{"compound": "hexagonal SiC (4H, P6₃mc) containing 7.6×10²⁰ Ga atoms/cm³ in place of 1.56% of the Si atoms", "system": "neutral dopant in a periodic supercell, hexagonal site with 4 C neighbors, undoped r2SCAN lattice parameters, 3m site symmetry, without SOC", "method": "LAK on r²SCAN geometries", "remark": "not checked against measurements; another form is close in energy, and other methods may prefer it", "impurity potential seen by holes 0.14 eV from EV at a crystal momentum transfer of 0.59 Å⁻¹ (rms matrix element × V_cell) [eV Å³]": 110}
{"compound": "4H-SiC (P63mc) with Al on 1.56% of the Si sites (7.6×10²⁰ cm⁻³)", "system": "periodic array of neutral dopants, site beside 4 C (hexagonal), at the undoped r2SCAN lattice, site symmetry 3m, no spin-orbit coupling", "method": "TASK on r²SCAN geometries", "remark": "not checked against measurements; another form is close in energy, and other methods may prefer it", "impurity potential seen by holes 0.14 eV from EV at a crystal momentum transfer of 0.59 Å⁻¹ (rms matrix element × V_cell) [eV Å³]": 77}
{"compound": "SiGe (F-43m) with In on 3.12% of the Ge sites (7.3×10²⁰ cm⁻³)", "system": "ordered alloy, periodic array of neutral dopants, at the undoped r2SCAN lattice, no spin-orbit coupling", "method": "r2SCAN meta-GGA", "remark": "not checked against measurements", "impurity potential seen by holes 0.34 eV from EV at a crystal momentum transfer of 0.57 Å⁻¹ (rms matrix element × V_cell) [eV Å³]": 110}
{"compound": "bulk InAs (F-43m) in which 3.7% of the arsenic sites are occupied by carbon (impurity density 6.6×10²⁰ cm⁻³)", "system": "periodic impurity array (q = 0), undoped r2SCAN+rVV10 latt. params., w/o SOC", "method": "r2SCAN meta-GGA", "remark": "not checked against measurements", "impurity potential seen by holes 0.28 eV from EV at a crystal momentum transfer of 0.60 Å⁻¹ (rms matrix element × V_cell) [eV Å³]": 4}
{"compound": "bulk GaAs (F-43m) in which 1.56% of the gallium sites are occupied by zinc (impurity density 3.4×10²⁰ cm⁻³)", "system": "neutral dopants in a periodic supercell, undoped r2SCAN lattice parameters, without SOC", "method": "r2SCAN meta-GGA", "remark": "not checked against measurements", "impurity potential seen by holes 0.20 eV from EV at a crystal momentum transfer of 0.48 Å⁻¹ (rms matrix element × V_cell) [eV Å³]": 44}
{"compound": "GaAs (F-43m) with C on 3.7% of the As sites (8.1×10²⁰ cm⁻³)", "system": "periodic array of neutral dopants, at the undoped r2SCAN lattice, no spin-orbit coupling", "method": "TASK on r²SCAN geometries", "remark": "not checked against measurements", "impurity potential seen by holes 0.34 eV from EV at a crystal momentum transfer of 0.64 Å⁻¹ (rms matrix element × V_cell) [eV Å³]": 11}
{"compound": "B-doped Si3Ge (P-4m2, 2.08% of Si sites substituted, 7.5×10²⁰ cm⁻³)", "system": "ordered alloy, periodic array of neutral dopants, site beside 4 Si, at the undoped r2SCAN lattice, site symmetry -42m, no spin-orbit coupling", "method": "LAK on r²SCAN geometries", "remark": "not checked against measurements; another form is close in energy, and other methods may prefer it", "impurity potential seen by holes 0.32 eV from EV at a crystal momentum transfer of 0.57 Å⁻¹ (rms matrix element × V_cell) [eV Å³]": 35}
{"compound": "Al-doped Si3Ge (P-4m2, 1.04% of Si sites substituted, 3.8×10²⁰ cm⁻³)", "system": "ordered alloy, periodic array of neutral dopants, site beside 2 Si and 2 Ge, at the undoped r2SCAN lattice, site symmetry mm2, no spin-orbit coupling", "method": "LAK on r²SCAN geometries", "remark": "not checked against measurements; another form is close in energy, and other methods may prefer it", "impurity potential seen by holes 0.25 eV from EV at a crystal momentum transfer of 0.49 Å⁻¹ (rms matrix element × V_cell) [eV Å³]": 59}
{"compound": "F-43m InAs with [Mg_In] = 1.1×10²¹ cm⁻³ (6.25% of In sites)", "system": "periodic impurity array (q = 0), undoped r2SCAN+rVV10 latt. params., w/o SOC", "method": "LAK on r²SCAN geometries", "remark": "not checked against measurements", "impurity potential seen by holes 0.26 eV from EV at a crystal momentum transfer of 0.73 Å⁻¹ (rms matrix element × V_cell) [eV Å³]": 18}
{"compound": "bulk GaAs (F-43m) in which 1.56% of the gallium sites are occupied by beryllium (impurity density 3.4×10²⁰ cm⁻³)", "system": "neutral dopants in a periodic supercell, undoped r2SCAN lattice parameters, without SOC", "method": "r2SCAN meta-GGA", "remark": "not checked against measurements", "impurity potential seen by holes 0.20 eV from EV at a crystal momentum transfer of 0.48 Å⁻¹ (rms matrix element × V_cell) [eV Å³]": 22}
{"compound": "InAs (F-43m) with C on 3.12% of the As sites (5.6×10²⁰ cm⁻³)", "system": "periodic array of neutral dopants, at the undoped r2SCAN+rVV10 lattice, no spin-orbit coupling", "method": "TASK on r²SCAN geometries", "remark": "not checked against measurements", "impurity potential seen by holes 0.24 eV from EV at a crystal momentum transfer of 0.52 Å⁻¹ (rms matrix element × V_cell) [eV Å³]": 44}
{"compound": "Si (Fd-3m) with Al on 3.12% of the Si sites (1.5×10²¹ cm⁻³)", "system": "periodic array of neutral dopants, at the undoped r2SCAN lattice, no spin-orbit coupling", "method": "r2SCAN meta-GGA", "remark": "not checked against measurements", "impurity potential seen by holes 0.32 eV from EV at a crystal momentum transfer of 0.82 Å⁻¹ (rms matrix element × V_cell) [eV Å³]": 99}
{"compound": "InAs (F-43m) with Si on 3.12% of the As sites (5.6×10²⁰ cm⁻³)", "system": "periodic array of neutral dopants, at the undoped r2SCAN+rVV10 lattice, no spin-orbit coupling", "method": "HSE06 on r²SCAN geometries", "remark": "not checked against measurements", "impurity potential seen by holes 0.24 eV from EV at a crystal momentum transfer of 0.52 Å⁻¹ (rms matrix element × V_cell) [eV Å³]": 74}
{"compound": "bulk InP (F-43m) in which 3.7% of the phosphorus sites are occupied by carbon (impurity density 7.3×10²⁰ cm⁻³)", "system": "periodic impurity array (q = 0), undoped r2SCAN+rVV10 latt. params., w/o SOC", "method": "HSE06 on r²SCAN geometries", "remark": "not checked against measurements", "impurity potential seen by holes 0.28 eV from EV at a crystal momentum transfer of 0.62 Å⁻¹ (rms matrix element × V_cell) [eV Å³]": 6}
{"compound": "Si3Ge (P-4m2) with B on 1.56% of the Ge sites (1.9×10²⁰ cm⁻³)", "system": "ordered alloy, periodic array of neutral dopants, at the undoped r2SCAN lattice, no spin-orbit coupling", "method": "r2SCAN meta-GGA", "remark": "not checked against measurements", "impurity potential seen by holes 0.08 eV from EV at a crystal momentum transfer of 0.40 Å⁻¹ (rms matrix element × V_cell) [eV Å³]": 58}
{"compound": "bulk Si (Fd-3m) containing Ga_Si defects at a site fraction of 0.781% (3.9×10²⁰ cm⁻³)", "system": "neutral dopants in a periodic supercell, undoped r2SCAN lattice parameters, without SOC", "method": "r2SCAN meta-GGA", "remark": "not checked against measurements", "impurity potential seen by holes 0.23 eV from EV at a crystal momentum transfer of 0.50 Å⁻¹ (rms matrix element × V_cell) [eV Å³]": 51}
{"compound": "Si (Fd-3m) with Al on 1.85% of the Si sites (9.2×10²⁰ cm⁻³)", "system": "periodic array of neutral dopants, at the undoped r2SCAN lattice, no spin-orbit coupling", "method": "HSE06 on r²SCAN geometries", "remark": "not checked against measurements", "impurity potential seen by holes 0.38 eV from EV at a crystal momentum transfer of 0.67 Å⁻¹ (rms matrix element × V_cell) [eV Å³]": 48}
{"compound": "bulk Si (Fd-3m) containing In_Si defects at a site fraction of 1.56% (7.7×10²⁰ cm⁻³)", "system": "neutral dopants in a periodic supercell, undoped r2SCAN lattice parameters, without SOC", "method": "r2SCAN meta-GGA", "remark": "not checked against measurements", "impurity potential seen by holes 0.29 eV from EV at a crystal momentum transfer of 0.58 Å⁻¹ (rms matrix element × V_cell) [eV Å³]": 120}
{"compound": "In-doped Si3Ge (P-4m2, 2.08% of Si sites substituted, 7.5×10²⁰ cm⁻³)", "system": "ordered alloy, periodic array of neutral dopants, site beside 2 Si and 2 Ge, at the undoped r2SCAN lattice, site symmetry mm2, no spin-orbit coupling", "method": "TASK on r²SCAN geometries", "remark": "not checked against measurements; another form is close in energy, and other methods may prefer it", "impurity potential seen by holes 0.32 eV from EV at a crystal momentum transfer of 0.57 Å⁻¹ (rms matrix element × V_cell) [eV Å³]": 150}
{"compound": "bulk SiGe (F-43m) in which 1.56% of the silicon sites are occupied by gallium (impurity density 3.7×10²⁰ cm⁻³)", "system": "chemically ordered alloy, periodic neutral impurities, r2SCAN lattice of the undoped host, spin-orbit coupling neglected", "method": "TASK on r²SCAN geometries", "remark": "not checked against measurements", "impurity potential seen by holes 0.26 eV from EV at a crystal momentum transfer of 0.49 Å⁻¹ (rms matrix element × V_cell) [eV Å³]": 53}
{"compound": "bulk InAs (F-43m) in which 3.12% of the arsenic sites are occupied by germanium (impurity density 5.6×10²⁰ cm⁻³)", "system": "periodic impurity array (q = 0), undoped r2SCAN+rVV10 latt. params., w/o SOC", "method": "TASK on r²SCAN geometries", "remark": "not checked against measurements", "impurity potential seen by holes 0.24 eV from EV at a crystal momentum transfer of 0.52 Å⁻¹ (rms matrix element × V_cell) [eV Å³]": 96}
{"compound": "P-doped 2H-WS2 (P63/mmc) with 1% of S sites substituted (3.7×10²⁰ cm⁻³)", "system": "bulk layered host at its undoped r2SCAN+rVV10 lattice constants, regularly spaced neutral dopants, without spin-orbit effects", "method": "TASK on r²SCAN+rVV10 geometries", "remark": "not checked against measurements", "impurity potential seen by holes 0.34 eV from EV at a crystal momentum transfer of 0.46 Å⁻¹ (rms matrix element × V_cell) [eV Å³]": 150}
{"compound": "4H-SiC (P63mc) with In on 2.78% of the C sites (1.3×10²¹ cm⁻³)", "system": "periodic array of neutral dopants, site beside 4 Si (hexagonal), at the undoped r2SCAN lattice, site symmetry 3m, no spin-orbit coupling", "method": "LAK on r²SCAN geometries", "remark": "not checked against measurements; another form is close in energy, and other methods may prefer it", "impurity potential seen by holes 0.27 eV from EV at a crystal momentum transfer of 0.79 Å⁻¹ (rms matrix element × V_cell) [eV Å³]": 81}
{"compound": "Al-doped 3C-SiC (F-43m) with 6.25% of the Si sites substituted (3.0×10²¹ cm⁻³)", "system": "neutral dopants in a periodic supercell, undoped r2SCAN lattice parameters, without SOC", "method": "HSE06 on r²SCAN geometries", "remark": "not checked against measurements", "impurity potential seen by holes 0.17 eV from EV at a crystal momentum transfer of 1.02 Å⁻¹ (rms matrix element × V_cell) [eV Å³]": 50}